DFT results

An ultrathin sheet of GeSe₄Sn was studied in PW91 (remark: doubtful: the gap is so narrow that the bands may be inverted), where its conduction-band effective mass equals 0.36 m₀. A neutral lead vacancy (V_Pb) in rhombohedral CdPbTe₂ (R-3m) (28-atom cell, μ_i = μ_i(pure element)) was studied in AM05 (remark: doubtful: it includes the strain energy of another functional's geometry), where its E_form equals 1.35 eV. Within revTPSS, the (11-20) surface of Al4P2AsSb (R3m) (10.1 Å film) is found to have a theoretical E_g of 0.47 eV. monoclinic Br₄Cl₄TaY (P2) was studied in r²SCAN, where its theoretical E_g equals 1.59 eV. A neutral aluminum vacancy (V_Al) in trigonal AlGaN₂ (P3m1) (supercell of 36 atoms) was studied in GGA-PBE (remark: doubtful), where its cell spin magnetic moment equals 3 μB. Within GGA-PBE, a substitutional bismuth impurity at the tantalum site (Bi_Ta) in θ-tantalum(III) nitride (1 in every 18 substituted) is found to have a DOS within ~0.4 eV of E_F of 0.101 states/eV per atom. Pt substituting for Ir in fcc Ir (Fm-3m) (1 in 27) was studied in GGA-PBE, where its DOS within ~0.4 eV of E_F equals 0.886 states/eV per atom. Within LDA, the (001) face of Pt2Mo-type Ni₂V (Immm) (d_slab = 14.8 Å) is found to have a mean nearest-neighbour distance of 2.447 angstrom, a film thickness (nucleus to nucleus) of 13.49 angstrom and a minimum nearest-neighbour distance of 2.439 angstrom. A neutral Si vacancy in SiC (Imm2) (under -3% of biaxial strain in the (110) plane, 32-atom cell) was studied in GGA-PBEsol, where its largest local magnetic moment (spin contribution) equals 0.266 μB. A substitutional tantalum impurity at the zirconium site (Ta_Zr) in trigonal N₂VZr (P-3m1) (-4.5% biaxial strain in the (0001) plane (indexed on the ordered cell), 1 in 9) was studied in r²SCAN, where its substitutional energy equals 0.20 eV. triclinic Ge₂HfO₈Ti (P-1) was studied in GGA-PBEsol, where its formation energy from the elements equals -2.53 eV/atom. Within r²SCAN+rVV10, a sheet of WSeTe (Imm2) (2 layers) is found to have an ionization energy of 4.95 eV. Within PET-OMat-S (machine-learned potential), B substituting for Si (next to 4 Si) in SiGe (P-6m2) (1 in 16) is found to have a substitutional energy of 0.82 eV. The (11-20) face of trigonal strontium disilicide (SrSi₂) (P-3m1) (d_slab = 4.0 Å) was studied in GGA-PBE (remark: doubtful), where its DOS within ~0.2 eV of E_F equals 0.388 states/eV per atom. A substitutional copper impurity at the zinc site (Cu_Zn) in hexagonal MgSe₂Zn (P6₃mc) (25% Cu substitution) was studied in GGA-PBE, where its lattice parameter a equals 4.128 angstrom, its lattice constant c equals 13.52 angstrom, its average bond length at the dopant site (4 nearest neighbors) equals 2.460 angstrom and its ΔV/V (per-atom volumes) equals -1.316 %. The (010) face of orthorhombic Lu₂N₃Y (Immm) (d_slab = 9.6 Å) was studied in GGA-PBE, where its ionization energy equals 3.14 eV. A substitutional bismuth impurity at the lead site (Bi_Pb) in orthorhombic GeO₄Pb (Cmmm) (1 in every 4 substituted) was studied in PW91 (remark: doubtful: it includes the strain energy of another functional's geometry), where its substitutional energy equals -0.26 eV. Within GGA-PBEsol, the (010) face of monoclinic HfN₃Ti₂ (C2/c) (d_slab = 13.8 Å) is found to have a surface energy γ of 2.97 J/m^2. tetragonal MnO₆Sr₂Ti (P4/mmm) was studied in GGA-PBEsol (remark: not the ground state), where its average volume per atom equals 11.3 A^3/atom. The (010) face of orthorhombic C₃Nb₂Ta (Immm) (d_slab = 6.7 Å) was studied in r²SCAN (remark: doubtful: it includes the strain energy of another functional's geometry), where its surface energy γ equals 1.55 J/m^2. Within LDA, a substitutional manganese impurity at the nickel site (Mn_Ni) in monoclinic CoNiSi₆Ti (Cm) (1 in every 4 substituted) is found to have a substitutional energy of 1.17 eV. Within PBE+D3(BJ), a neutral H interstitial in InGaAl2Se6 (R3) (30-atom cell) is found to have a theoretical largest energy gap near the Fermi level of 0.255 eV and a theoretical HOMO-LUMO gap of 0.000 eV. Within LDA, the (10-10) face of rhombohedral NiPt (R-3m) (d_slab = 3.8 Å) is found to have a mean nearest-neighbour distance of 2.450 angstrom, a film thickness (nucleus to nucleus) of 2.757 angstrom and a minimum nearest-neighbour distance of 2.354 angstrom. Within GGA-PBE, CoNiSi4 (C2/m) is found to have a DOS within ~0.4 eV of E_F of 0.205 states/eV per atom.